First-principles data

Calculations on trigonal ScNaS2O8 (P-3m1) with r2SCAN yield a calculated direct band gap of 4.656 eV.

Calculations on wurtz-stannite ZnCu2SiS4 (uniaxial strain ε = +2.25% along [001]) with evGW0@r²SCAN yield a calculated direct band gap of 2.395 eV. In the lab, unstrained ZnCu2SiS4 (wurtz-stannite, Pmn21) shows a smallest direct gap of 3.32 eV (300 K).

With r2SCAN, we obtain for tetragonal Hg2SnMgS4 (I-42m) a heat of formation of -0.54 eV/atom.

With PET-MAD-S 1.6 (machine-learned potential), we obtain for tetragonal RhTi2 (I4/mmm) ((100)-plane biaxial strain: +1%) (remark: without LO-TO splitting) an ω_max(Γ) of 326 1/cm.

Calculations on tetragonal Sc2InN3 (I-4m2) with PET-OMat-S (machine-learned potential) yield a wavenumber of the lowest-lying optical phonon at the Brillouin zone centre (negative if imaginary) of 124.3 1/cm, a κl,avg (300 K) of 42.01 W/mK, a basal-plane (⊥ c) lattice thermal conductivity at T = 300 K of 52.15 W/mK and a Tr(κL)/3 at 300 K with zero isotopic mass variance of 42.12 W/mK.

Calculations on orthorhombic Ge2Si (Imm2) with r2SCAN yield a calculated direct band gap of 1.312 eV.

Calculations on monoclinic Sn3Ca2O8 (C2/m) (under 15 GPa) with SOGGA11-X yield a calculated direct band gap of 7.222 eV.

With r2SCAN, we obtain for rhombohedral SnCsF3 (R3c) a wavenumber of the lowest-lying optical phonon at the Brillouin zone centre (negative if imaginary) of 54.01 1/cm, a mean electronic dielectric constant ε∞ of 2.556, a long-wavelength refractive index n∞ averaged over polarisation directions of 1.599 and an extraordinary minus ordinary refractive index of 0.000.

With MACE-MPA-0 (machine-learned potential), we obtain for tetragonal InNbHf2 (P4/mmm) a wavenumber of the lowest-lying optical phonon at the Brillouin zone centre (negative if imaginary) of 78.01 1/cm.

With PBEsol+SOC, we obtain for trigonal Ge3SeTe2 (P3m1) ((0001)-plane biaxial strain: -1.2%) (remark: doubtful: the gap is so narrow that the bands may be crossed or inverted) a calculated band-gap energy of 0.11 eV.

Calculations on PdSi (P4/nmm) with PBEsol yield a density of states N(E) averaged over approximately EF ± 0.4 eV of 0.262 states/eV per atom, a polarization-averaged intraband plasma energy of 5.413 eV, a ħω_p,ab of 5.137 eV, a Drude plasma energy ħω_p along the c axis of 5.926 eV, a product of resistivity and electron mean free path, averaged over directions of 14.50 10⁻¹⁶ Ω m² and a bulk resistivity × MFP, basal plane of 16.83 10⁻¹⁶ Ω m².

Calculations on tetragonal Hg2ZnPbS4 (I-42m) with GLLB-SC yield an effective mass of electrons of 0.33 mₑ.

Calculations on monoclinic K2HSCl (P21/m) with PBEsol yield a V/N of 25.7 A^3/atom.

Calculations on orthorhombic AgNa2As (Cmcm) with TASK yield a calculated band-gap energy of 1.62 eV.

With DSH, we obtain for Li2ClI (I-42d) a calculated band-gap energy of 7.11 eV.

Calculations on rhombohedral ordered In0.375Ga0.375Al0.25P (R3m) with r2SCAN (remark: without LO-TO splitting) yield an ω_max(Γ) of 463 1/cm.

With r2SCAN, we obtain for tetragonal Ga2Se2Te (I41md) ((110)-plane biaxial strain: -3%) a wavenumber of the lowest-lying optical phonon at the Brillouin zone centre (negative if imaginary) of 46.36 1/cm.

With PBEsol, we obtain for tetragonal Al2CuLiS4 (I-4) a bulk modulus K of 67 GPa.

With r2SCAN, we obtain for monoclinic V2CaO6 (C2/m) a mean electronic dielectric constant ε∞ of 3.742 and a long-wavelength refractive index n∞ averaged over polarisation directions of 1.935.

Calculations on hexagonal YSF (P63mc) with WC yield a calculated band-gap energy of 3.03 eV.

With r²SCAN+rVV10, we obtain for Pb6S2Te3Se (Cm) (remark: doubtful: it includes the strain energy of another functional's geometry) an E_mix (ref. Pb3STe2 and Pb3SSe2, both P-3m1) of 7.455 meV/atom.

With PET-OMat-S (machine-learned potential), we obtain for trigonal Hg6S4SeTe (P3m1) (remark: without LO-TO splitting) an ω_max(Γ) of 255 1/cm.

With rev-vdW-DF2, we obtain for tetragonal SnCd4Te5 (I4/mmm) a wavenumber of the lowest-lying optical phonon at the Brillouin zone centre (negative if imaginary) of 24.33 1/cm.

Calculations on rhombohedral In4NP3 (R3m) with r2SCAN (remark: without LO-TO splitting) yield an ω_max(Γ) of 505 1/cm.

With HSE06, we obtain for rhombohedral Pb4SnSe2Te3 (R3m) (remark: doubtful: it includes the strain energy of another functional's geometry) a heat of formation of -0.48 eV/atom.

With r2SCAN, we obtain for Y4Ru3In (P4/mmm) a heat of formation of -0.39 eV/atom.

With r2SCAN, we obtain for orthorhombic Sn2CuAu2Co (Immm) (uniaxial strain ε = +1.5% along [100]) (remark: not the ground state; doubtful; without LO-TO splitting) an ω_max(Γ) of 185 1/cm.

Calculations on orthorhombic VGaO4 (Cmcm) with r2SCAN yield a mean electronic dielectric constant ε∞ of 4.141 and a long-wavelength refractive index n∞ averaged over polarisation directions of 2.035.

Calculations on AuSCl (P-1) with r²SCAN+D3(BJ) yield a heat of formation of -0.30 eV/atom.

With HSE06, we obtain for tetragonal ordered In0.5Ga0.5As0.5P0.5 (P-4m2) (uniaxial strain ε = -1.5% along [001]) an avg. transverse strain εT of 0.504 %.

With SCAN, we obtain for monoclinic TiVZr2Si4 (Pm) (remark: doubtful: it includes the strain energy of another functional's geometry) a heat of formation of -0.70 eV/atom.

Calculations on tetragonal In3KAs2Te2 (P-4m2) with PET-OMat-S (machine-learned potential) yield a wavenumber of the lowest-lying optical phonon at the Brillouin zone centre (negative if imaginary) of 17.66 1/cm.